Calculated properties

When a Ga atom (bonded to 4 O; 3.83 Å from the defect) at an O vacancy holding one H (charge -1; as H on metal; the missing O was bonded to 3 Ga; nearest metals Ga at 1.7 Å, Ga at 1.9 Å, Ga at 2.3 Å, Ga at 3.4 Å and Ga at 3.6 Å) in amorphous form of Ga2O3 is calculated with HSE06 on r2SCAN geometries (remark: such values missed their lab check; a learned potential made the glass; metals trap two of the electrons, and in HSE06 such forms are almost never as stable as charge +1), the ⁷¹Ga C_Q is 24.4 MHz.
When a Ga atom (bonded to 4 O; 2.91 Å from the defect) at an O vacancy (charge 0; the missing O was bonded to 2 In and 1 Ga; nearest metals In at 1.7 Å, In at 1.8 Å, Ga at 2.2 Å, Ga at 2.9 Å and In at 3.4 Å) in a-InGaZnO4 (low density, 5.24 g/cc) is calculated with LAK on r2SCAN geometries (remark: such values missed their lab check; a learned potential made the glass; the sign means little, as η is near 1), the ⁷¹Ga C_Q is 10.9 MHz.
When a Ga atom (bonded to 4 O; 3.94 Å from the defect) at an O vacancy (charge 0; the missing O was bonded to 1 In and 3 Ga; nearest metals Ga at 1.3 Å, In at 2.2 Å, Ga at 2.4 Å, Ga at 3.0 Å and In at 3.5 Å) in amorphous In-Ga-O with In:Ga = 1:5 is calculated with r2SCAN (remark: such values missed their lab check; a learned potential made the glass), the ⁷¹Ga C_Q is 23.1 MHz and the η (EFG) is 0.32.
When a Ga atom (bonded to 4 O at 1.83 to 1.87 Å) in non-crystalline In–Ga–Zn oxide with [In]:[Ga]:[Zn] = 1:3:2 (defect-free quenched configuration #4) is calculated with LAK on r2SCAN geometries (remark: such values missed their lab check; a learned potential made the glass), the ⁷¹Ga C_Q is -12.6 MHz.
We ran LAK on r2SCAN geometries on a Ga atom (neighbours O at 1.90, 1.92, 1.94 and 1.97 Å; H at 1.68 Å; nearest metal Ga at 3.11 Å; 1.68 Å from the defect) at an O vacancy holding two H (charge 0; as two H on metals; the missing O was bonded to 1 In and 2 Ga; nearest metals Ga at 1.8 Å, In at 2.1 Å, Ga at 2.9 Å, Ga at 3.0 Å and Ga at 3.3 Å) in amorphous In-Ga-O with In:Ga = 1:1 (remark: such values missed their lab check; a learned potential made the glass; includes a lasting rearrangement of the glass) and found that its ⁷¹Ga C_Q is 23.5 MHz and its η (EFG) is 0.58.
We ran LAK on r2SCAN geometries on a Ga atom (bonded to 4 O; 3.79 Å from the defect) at an O vacancy (charge +2; the missing O was bonded to 3 Ga; nearest metals Ga at 2.0 Å, Ga at 2.1 Å, Ga at 2.2 Å, Ga at 2.9 Å and Ga at 3.5 Å) in non-crystalline In–Ga–Zn oxide with [In]:[Ga]:[Zn] = 1:4:1 (remark: such values missed their lab check; a learned potential made the glass; includes a lasting rearrangement of the glass; the sign means little, as η is near 1) and found that its ⁷¹Ga C_Q is 14.2 MHz.
When a Ga atom (bonded to 4 O; 3.42 Å from the defect) at an O vacancy holding two H (charge +2; as one H on metal and a hydroxyl; the missing O was bonded to 2 In, 1 Ga and 1 Zn; nearest metals Zn at 2.0 Å, Ga at 2.1 Å, In at 2.5 Å, In at 2.9 Å and Ga at 3.2 Å) in non-crystalline In–Ga–Zn oxide with [In]:[Ga]:[Zn] = 1:2:1 is calculated with HSE06 on r2SCAN geometries (remark: such values missed their lab check; a learned potential made the glass), the ⁷¹Ga C_Q is 8.9 MHz.
When a Ga atom (bonded to 4 O at 1.80 to 1.89 Å) in non-crystalline In–Ga–Zn oxide with [In]:[Ga]:[Zn] = 2:2:1 (defect-free quenched configuration #3) is calculated with r2SCAN with semicore states (remark: such values missed their lab check; a learned potential made the glass), the ⁷¹Ga C_Q is 21.6 MHz.